rev-vdW-DF2//r²SCAN+rVV10 gives the reaction N-H* + HfCl4 → N-HfCl3* + HCl at a full inhibitor layer of acetylacetone (enol) (bound by Hacac + NH2* → C5H7O2* + NH3; 3.4 per nm²) on amorphous Si3N4 with 4.3 NH2 and 4.3 NH per nm² (1.16 nm² cell) (remark: not checked against measurements; its edge-sharing tetrahedra may be unusually reactive; one patch of a glass that a learned potential made; the slab has a lower form) a reaction energy to the fully separated products, referenced to the separated reactants of 1.26 eV.

optB88-vdW//rev-vdW-DF2 gives CHCHCHC(a) → CHCHC(a) + CH(a) on the ruthenium (0001) surface (remark: not checked against measurements) a reaction energy E_rxn, non-interacting separate adsorbates of -0.03 eV.

RPBE//r²SCAN+rVV10 predicts that the reaction O-Sn(NMe2)3* + O3 → O-Sn(NMe2)2(NMeCH2-OOOH)* (oxidant's insertion; following O-H* + Sn(NMe2)4 → O-Sn(NMe2)3* + HNMe2; the grafted Sn is bonded to one O of the surface) on hydroxylated (101) surface of α-cristobalite SiO2, 4.9 OH nm⁻², all single silanols (A = 1.63 nm² per surface cell) (remark: not checked against measurements) has a product energy referenced to the separated reactants of -1.32 eV and a reaction energy ΔE, separated reactants → product, at the most favorable site found of -1.59 eV.

rev-vdW-DF2 gives the elementary step *SiHBr → *SiH + *Br on the Si/Ti-terminated (131) facet of TiSi2 (C54 structure, a < b < c) (remark: not checked against measurements) a reaction energy E_rxn, non-interacting separate adsorbates of -0.62 eV.

optB88-vdW//rev-vdW-DF2 predicts that HCO(ads) → CH(ads) + O(ads) on Ir(111) with a preadsorbed CH density of 5.8 nm⁻² (in-plane cell area 1.03 nm²) (remark: not checked against measurements) has a reaction energy E_rxn, non-interacting separate adsorbates of 0.38 eV.

RPBE//rev-vdW-DF2 predicts that the bond scission of adsorbed H2O that gives OH* and H* on platinum (111) (remark: not checked against measurements) has a reaction energy E_rxn, non-interacting separate adsorbates of 0.82 eV.

optB88-vdW//rev-vdW-DF2 gives the reaction CH3NC* → CH2NC* + H* on Mo(110) (remark: not checked against measurements) a reaction energy E_rxn, non-interacting separate adsorbates of 0.08 eV.

optB88-vdW//r²SCAN+rVV10 gives the reaction [C5H7O2]* + WCl5 → Cl* + [C5H7O2]WCl4* at a full inhibitor layer of acetylacetone (enol) (bound by Hacac → C5H7O2* + ½ H2; 2.7 per nm²) on clean tungsten (110) surface (A = 1.48 nm² per cell) (remark: not checked against measurements) a reaction energy with the products still adsorbed, referenced to the separated reactants of -0.73 eV.

rev-vdW-DF2 gives the reaction Rh(hfac)(CO)2* + H* → Rh(CO)2* + Hhfac* on Rh(111) (Hhfac: hexafluoroacetylacetone (enol), hfac: hexafluoroacetylacetonate) (remark: this method puts whole depositions too far uphill) a reaction energy E_rxn, non-interacting separate adsorbates of 0.20 eV.

RPBE//rev-vdW-DF2 predicts that surface decomposition of RuH2(PF3)* to RuH(PF3)* + H* on the Al termination of RuAl(100) (remark: this method puts whole depositions too far uphill) has a reaction energy E_rxn, non-interacting separate adsorbates of 0.75 eV.

rev-vdW-DF2 gives Al(CH3)* + H* → CH4* + Al* on Al3Ti(110) (Al termination) (remark: this method puts whole depositions too far uphill) a reaction energy E_rxn, non-interacting separate adsorbates of 0.04 eV.

r²SCAN+rVV10 predicts that the reaction O-H* + Ru(tmm)(CO)3 → O-Ru(CO)3(tmm·H)* (Ru(tmm)(CO)3 = tricarbonyl(trimethylenemethane)ruthenium) at a full inhibitor layer of butanethiol (bound by BuSH + OH* → C4H9S* + H2O; 3.1 per nm²), less one molecule per cell, on a-Ta2O5 (4.7 OH/nm²) (A = 1.27 nm² per cell) (remark: not checked against measurements; one patch of a glass that a learned potential made; the slab has a lower form) has a reaction energy with the products still adsorbed, referenced to the separated reactants of -0.95 eV.

rev-vdW-DF2 gives the reaction SiH4* → SiH3* + H* on Ni/Si-terminated NiSi(111) precovered with 1.9 acac per nm² (1.54 nm² cell, acac: acetylacetonate) (remark: not checked against measurements) a reaction energy E_rxn, non-interacting separate adsorbates of -1.02 eV.

rev-vdW-DF2//r²SCAN+rVV10 gives the reaction MoF6 → MoF4* + F* + F* (in which further bonds part too) on bare TiC(100) surface (A = 1.21 nm² per cell) (remark: not checked against measurements; other bonds change too) a ΔE_rxn (separated reactants → adsorbed products, surface annealed) of -3.37 eV.

r²SCAN+rVV10//rev-vdW-DF2 gives N2* decomposition into 2 N* over N-covered, Si-terminated tetragonal MoSi2(112) (9.7 N/nm² before reaction) (in-plane cell area 1.24 nm²) (remark: not checked against measurements; the surface itself rearranges; the layer rearranges into a lower form than its reference; the layer has a lower arrangement that the search missed; may include a further rebuilding of the surface) a reaction energy E_rxn, non-interacting separate adsorbates of -1.02 eV.

rev-vdW-DF2 predicts that the reaction CH3NH2* → CH3* + NH2* on Mo/N-terminated β-Mo2N(001) (remark: not checked against measurements) has a reaction energy E_rxn, non-interacting separate adsorbates of -0.43 eV.